Simulation summary

GeF3-H oxidation at the Ge-H bond (oxidant: HO2⁻, solvent: water), with 3 extra water molecules treated explicitly, 1 mol L⁻¹ etchant, oxidation via a multistep mechanism by PBE0-D3(BJ)/SMD//B3LYP-D4 (remark: this method missed its lab check) => complexation free energy at 25 °C (reactant complex minus separated reactants) 31.3 kJ mol⁻¹, G_rel of the 1st intermediate (adduct, T = 25 °C, referenced to separated reactants) -1.2 kJ mol⁻¹, Gibbs energy ΔG at 25 °C of transition state 2 (4 hydrogen transfers) referenced to infinitely separated reactants 2.4 kJ mol⁻¹, Gibbs energy ΔG of the 2nd intermediate (addition complex) relative to the infinitely separated reactants at 25 °C -59.1 kJ mol⁻¹, relative Gibbs energy of the third transition state (Ge-O bond formation, 25 °C, separated reactants = 0) -44.9 kJ mol⁻¹, Gibbs free energy change for forming the third intermediate (adduct) from the isolated reactants at 25 °C -47.7 kJ mol⁻¹
am-InGaZnO4, O atom (bonded to 2 In, 1 Ga and 1 Zn; 3.33 Å from the defect) at interstitial H (charge -1; as a hydroxyl; nearest metals Ga at 2.6 Å, Zn at 2.6 Å, Zn at 2.8 Å, In at 2.9 Å and In at 3.1 Å) by r²SCAN (remark: such values missed their lab check; a learned potential made the glass; metals trap two of the electrons, and in HSE06 such forms are almost never as stable as charge +1) => ¹⁷O quadrupole coupling C_Q (eQV_zz/h) 3.21 MHz, quadrupolar asymmetry parameter ηQ 0.87
clean (010) face of orthorhombic NiSi (Pnma, shortest axis b), F atom (bonded to Mo; 3.0 Å above the adsorbate-free surface's top heavy atom) of intact adsorbed MoF6, adsorbed at an areal density of 0.89/nm² by RPBE ΔSCF on r²SCAN+rVV10 geometries (remark: not checked against measurements; the thin slab distorts; the surface is metastable, as it has a lower form; partly dissociated, with a bond stretched by over 18%; at best metastable, as a reacted form is lower) => chemical shift of the fluorine 1s binding energy relative to fluorine bonded to molybdenum in MoF6 vapour, corrected by adding the work function of the adsorbate-free surface -4.25 eV
step c-[CH(SiCl3)CHCHCHCH](ad) → c-[CH(SiCl2)CHCHCHCH](ad) + Cl(ad) on the Si-terminated (011) facet of PtSi (b < a < c) by harmonic transition-state theory on RPBE//rev-vdW-DF2 => log10 kf(200 °C) in s⁻¹ 1.3, log10 kf(300 °C) in s⁻¹ 3.3, log10 kf(400 °C) in s⁻¹ 4.8, log10 kb (s⁻¹ per site, unit coverages) at 300 °C -0.6, log10 of the reaction probability per gas-surface collision at 300 °C -8.2
hydroxylated α-Al2O3(0001), with 15.3 bridging OH per nm², reaction O-SiMe3* + TiCl4 → O-TiCl3* + SiMe3Cl (inhibitor's displacement; following O-H* + SiMe3(NMe2) → O-SiMe3* + HNMe2; the grafted Si is bonded to one O of the surface), 1.37 nm² cell by HSE06-D3(BJ)//r²SCAN+rVV10 (remark: not checked against measurements) => adsorption energy before reaction (negative if bound) -0.78 eV, reaction energy from separated reactants to separated products, best site found -1.52 eV
SiO2 film on (11-20)-oriented 4H-SiC, C atom (bonded to 4 Si at 1.83 to 2.10 Å; 1.3 Å from the defect's centre; 0.7 Å into the 4H-SiC from the interface) at an O vacancy (charge 0; 0.6 Å into the amorphous SiO2 from the interface) in a stack by r²SCAN ΔSCF on HSE06 geometries (remark: atoms' shifts narrowly missed their lab check; one small model of the interface) => C 1s BE shift vs. the same atom without the defect -1.41 eV
In-Zn-O in the amorphous phase (In:Zn at. ratio 1:1), H atom (neighbours Zn at 1.70 Å (which has 5 O), In at 2.07 Å (4 O), In at 2.43 Å (5 O); nearest O at 2.40 and 2.41 Å) with the most spin in its sphere at interstitial H (charge 0; as H on metal; nearest metals Zn at 1.7 Å, In at 2.1 Å, In at 2.4 Å, In at 3.0 Å and In at 3.3 Å) by LAK on r²SCAN geometries (remark: a learned potential made the glass; the structure isn't a minimum in HSE06; this form is never the stable one in HSE06) => isotropic ¹H HFCC 587 MHz, smallest-magnitude principal value of the ¹H hyperfine tensor 584 MHz, principal ¹H hyperfine coupling constant of intermediate magnitude 588 MHz, largest-magnitude principal value of the ¹H hyperfine tensor 590 MHz
diamond cubic Si (Fd-3m), Ge migration by the vacancy mechanism, path: the lowest for long-range travel, on Si's site, paired with a vacancy of Si, charge 0 by HSE06 (remark: a rival form or path lies close; the same calculation in r2SCAN missed its lab check) => lowest eigenvalue of the saddle-point elastic dipole tensor relative to the orientation-averaged ground state (positive for lattice expansion) -13.7 eV, ΔP2 (ΔP1 ≤ ΔP2 ≤ ΔP3), principal values of the saddle-point elastic dipole minus the orientation-averaged ground-state dipole, positive = expansive 3.9 eV, max. principal value of the migration dipole tensor, transition state minus orientational average of the ground state (> 0 for expansion) 4.3 eV